Computed values

gas-phase dissociative electron attachment e⁻ + Hf(OMe)4(NMe3) → Hf(OMe)4⁻ + NMe3 by r2SCAN-D4//ωB97X-D3(BJ) (remark: not checked against measurements) => thermochemical threshold energy at 0 K 1.36 eV
gas-phase ion-pair formation e⁻ + CoCp(C2Me2)(CO) → Co(C2Me2)(CO)⁺ + Cp⁻ + e⁻, C2Me2: 2-butyne by r2SCAN-D4//ωB97X-D3(BJ) (remark: not checked against measurements) => thermochemical threshold energy at 0 K 8.03 eV
gas-phase dissociative ionization e⁻ + Mg(NHMe)(NEtMe) → Mg(NEtMe) + NHMe⁺ (rearranged) + 2 e⁻ by CCSD(T)//ωB97X-D3(BJ) (remark: not checked against measurements) => thermochemical threshold energy at 0 K 9.22 eV
the gas-phase dissociative ionization e⁻ + YCl2(NEt2) → YCl(NEt2) + Cl⁺ + 2 e⁻ by r2SCAN-D4//ωB97X-D3(BJ) (remark: not checked against measurements) => thermochemical threshold energy at 0 K 18.36 eV
gas-phase ion-pair formation e⁻ + BMe2(acac) → BMe(acac)⁺ + CH3⁻ + e⁻, acac: acetylacetonato by B2GP-PLYP-D3(BJ)//ωB97X-D3(BJ) (remark: not checked against measurements) => thermochemical threshold energy at 0 K 8.03 eV
gas-phase dissociative electron attachment e⁻ + Sn(MeCp)2 → Sn(MeCp)⁻ (rearranged) + MeCp by B2GP-PLYP-D3(BJ)//ωB97X-D3(BJ) (remark: not checked against measurements) => thermochemical threshold energy at 0 K 2.12 eV
gas-phase dissociative ionization e⁻ + Si(OMe)3(Me-amd) → Si(OMe)3⁺ + Me-amd + 2 e⁻, Me-amd: N,N'-dimethylacetamidinato by B2GP-PLYP-D3(BJ)//ωB97X-D3(BJ) (remark: not checked against measurements) => thermochemical threshold energy at 0 K 10.47 eV
gas-phase dissociative ionization e⁻ + Co(NH2)(cod) → Co(cod)⁺ + NH2 + 2 e⁻, cod: 1,5-cyclooctadiene by ωB97M-V//ωB97X-D3(BJ) (remark: not checked against measurements) => thermochemical threshold energy at 0 K 8.46 eV
the gas-phase dissociative ionization e⁻ + PH2(hmds) → PH2⁺ + hmds + 2 e⁻, hmds: bis(trimethylsilyl)amido by PBE0-D3(BJ)//ωB97X-D3(BJ) (remark: not checked against measurements) => thermochemical threshold energy at 0 K 13.28 eV
the gas-phase ion-pair formation e⁻ + Ni(CO)(PMe3) → Ni(PMe3)⁻ (as loosely held pieces) + CO⁺ + e⁻ by CCSD(T)//ωB97X-D3(BJ) (remark: not checked against measurements; some of this molecule's thresholds have a large triples correction) => thermochemical threshold energy at 0 K 16.55 eV
gas-phase ion-pair formation e⁻ + PtMe3(NH2) → PtMe2(NH2)⁺ + CH3⁻ + e⁻ by CCSD(T)//ωB97X-D3(BJ) (remark: not checked against measurements) => thermochemical threshold energy at 0 K 9.32 eV
gas-phase dissociative ionization e⁻ + MnCp(CO)(OH2) → MnCp(OH2)⁺ + CO + 2 e⁻ by PBE0-D3(BJ)//ωB97X-D3(BJ) (remark: not checked against measurements; a ground state's spin is unsure) => thermochemical threshold energy at 0 K 6.09 eV
gas-phase dissociative electron attachment e⁻ + SiF3(iPr-amd) → SiF2(iPr-amd) + F⁻, iPr-amd: N,N'-diisopropylacetamidinato by B2GP-PLYP-D3(BJ)//ωB97X-D3(BJ) (remark: not checked against measurements) => thermochemical threshold energy at 0 K 3.52 eV
formation of the NbCl4(PH3)⁺/Cl⁻ ion pair in electron collisions with free NbCl5(PH3) molecules by CCSD(T)//ωB97X-D3(BJ) (remark: not checked against measurements) => thermochemical threshold energy at 0 K 6.81 eV
gas-phase dissociative ionization e⁻ + TePhCl → TeCl + Ph⁺ + 2 e⁻ by PBE0-D3(BJ)//ωB97X-D3(BJ) (remark: not checked against measurements) => thermochemical threshold energy at 0 K 10.91 eV
gas-phase ion-pair formation e⁻ + BH2(NMe2) → BH2⁻ + NMe2⁺ (rearranged) + e⁻ by CCSD(T)//ωB97X-D3(BJ) (remark: not checked against measurements; a ground state's spin is unsure) => thermochemical threshold energy at 0 K 11.15 eV